compound, symmetry, system, functional, remark, γ_surf [J/m^2]
MoPd3(100), "I4/mmm, tetragonal", 3.8 Å film, vdW-DF3-opt2, -, 2.28
Ti2Rh(110), "I4/mmm, tetragonal", 10.7 Å film, r²SCAN, -, 2.28
RuN2(100), "Pnnm, orthorhombic", 8.1 Å film, PBEsol, -, 2.60
In2GaAs2Sb(10-10), "P-3m1, trigonal", 13.6 Å film, PET-OMat-S (machine-learned potential), -, 0.42
Mg2Au4AgAl(11-20), "R-3m, rhombohedral", 4.5 Å film, r²SCAN, -, 0.91
Y6PdCu5, Cmmm, "(010) surface, 7.3 Å film", r2SCAN+SOC, doubtful: it includes the strain energy of another functional's geometry, 1.22
BaMgAu(101), "P4/nmm, tetragonal", 7.9 Å film, WC, doubtful: it includes the strain energy of another functional's geometry, 0.65
Rh5Ni4(101), "I4/mmm, tetragonal", 13.2 Å film, r2SCAN+rVV10, doubtful: it includes the strain energy of another functional's geometry, 2.78
Co3Cu2, R-3m, "(10-11) surface, 4.3 Å film", MEAM (force field), -, 1.77
MgPtPd4(100), "Cmmm, orthorhombic", 5.9 Å film, r2SCAN+SOC, doubtful: it includes the strain energy of another functional's geometry, 1.75
CoPt2Ni3, Cm, "(010) surface, 7.9 Å film", PBEsol, -, 2.46
HfNH, F-43m, "(110) surface, 8.7 Å film", HSE06, -, 1.56